Compound; Symmetry; System; Method; Remark; Result; experimental value
orthorhombic ordered Hg0.4Zn0.6S0.8Se0.2; No. 44; under +3% shear between [100] and [010]; GGA-PBEsol; -; "hole eff. mass (directional harmonic avg.) 0.166 m₀; E_strained − E_unstrained 0.907 meV per atom; shearing stress (τ) 0.437 GPa"; -
orthorhombic GeTiO3; No. 38; -; PBEsol+U; -; hole eff. mass (directional harmonic avg.) 0.754 m₀; -
tetragonal MgH2; -; -; GGA-PBEsol; doubtful; hole eff. mass (directional harmonic avg.) 0.936 m₀; -
hexagonal CdS; No. 186; under +1.2% shear between [11-20] and [1-100]; LDA; -; hole eff. mass (directional harmonic avg.) 0.270 m₀; unstrained CdS (wurtzite, P63mc): hole mass 0.8 m_e
trigonal ordered In0.75Ga0.25Se0.5S0.5; No. 156; (0001)-plane biaxial strain: -1%; PBE+D3(BJ); -; "hole eff. mass (directional harmonic avg.) 0.235 m₀; E_strained − E_unstrained 1.616 meV per atom; average in-plane stress (tensile positive) -0.938 GPa"; -
TiO2; Fd-3m; -; GGA-PBEsol; doubtful; hole eff. mass (directional harmonic avg.) 1.300 m₀; TiO2 (anatase, I41/amd): hole mass 0.8 m_e (298 K)
orthorhombic CsLuSn2O6; No. 38; P = 1.5 GPa; r²SCAN; -; hole eff. mass (directional harmonic avg.) 1.878 m₀; -
orthorhombic ordered Sn0.5Ge0.25Si0.25O2; No. 35; -; SCAN; -; hole eff. mass (directional harmonic avg.) 1.541 m₀; -
monoclinic ordered WSe1.75Te0.25; No. 8; -; PBE+D3(BJ); -; hole eff. mass (directional harmonic avg.) 0.899 m₀; -
monoclinic Tl3AsSe2S; No. 8; ε_[001] = +1.6%, uniaxial; GGA-PBE; -; "hole eff. mass (directional harmonic avg.) 0.474 m₀; E_strained − E_unstrained 0.399 meV per atom; uniaxial stress (+ tensile, − compressive) 0.256 GPa"; -
monoclinic ordered Ta0.5Nb0.5SbO5; No. 6; (001)-plane biaxial strain: -1.2%; vdW-DF-C09; doubtful; hole eff. mass (directional harmonic avg.) 2.226 m₀; -
monoclinic Ga2TiO5; No. 15; -; optB88-vdW; doubtful; hole eff. mass (directional harmonic avg.) 1.117 m₀; -
CdH2O2; P-3m1; -; revTPSS; -; hole eff. mass (directional harmonic avg.) 1.120 m₀; -
orthorhombic Sc2PbS4; No. 62; (001)-plane biaxial strain: +1.2%; GGA-PBEsol; -; "hole eff. mass (directional harmonic avg.) 0.644 m₀; E_strained − E_unstrained 2.045 meV per atom; average in-plane stress (tensile positive) 1.352 GPa"; -
cubic perovskite CaHfO3; -; P = 1.5 GPa; GGA-PBEsol; doubtful; hole eff. mass (directional harmonic avg.) 1.251 m₀; -
trigonal Al3AsSb2; No. 156; -; GGA-PBE; -; "hole eff. mass (directional harmonic avg.) 0.172 m₀; shear modulus (VRH average) 32.14 GPa; Hill-averaged Young's modulus 80.56 GPa; elastic modulus C11 101.7 GPa; elastic modulus C12 32.48 GPa"; -
rhombohedral ordered Ga0.4Al0.6As; No. 160; -; LDA; -; "hole eff. mass (directional harmonic avg.) 0.164 m₀; shear modulus (VRH average) 42.61 GPa; Hill-averaged Young's modulus 107.5 GPa; elastic modulus C11 140.0 GPa; elastic modulus C12 46.88 GPa"; -
cubic HfO2; No. 225; -; LDA (VWN); -; hole eff. mass (directional harmonic avg.) 0.714 m₀; -
orthorhombic ZrWO5; No. 26; -; PBE+U; doubtful; hole eff. mass (directional harmonic avg.) 3.759 m₀; -
Cu2InGaO4; P2/m; -; r²SCAN; doubtful; hole eff. mass (directional harmonic avg.) 1.151 m₀; -
Pb2Cd3S4Se; Imm2; +1.5% biaxial strain in the (001) plane, other dimensions held; GGA-PBEsol; -; "hole eff. mass (directional harmonic avg.) 0.951 m₀; E_strained − E_unstrained 3.290 meV per atom; average in-plane stress (tensile positive) 1.353 GPa"; -
orthorhombic SnSe; No. 63; ε_[100] = -1.5%, uniaxial; optB88-vdW; -; hole eff. mass (directional harmonic avg.) 0.119 m₀; unstrained SnSe (orthorhombic, distorted NaCl, Pnma): hole mass 0.15 m_e
ScInAl2N4; P4/mmm; -; r²SCAN; doubtful; hole eff. mass (directional harmonic avg.) 0.489 m₀; -
In3Ga2P4As; R3m; at 8 GPa; GGA-PBEsol; -; hole eff. mass (directional harmonic avg.) 0.172 m₀; -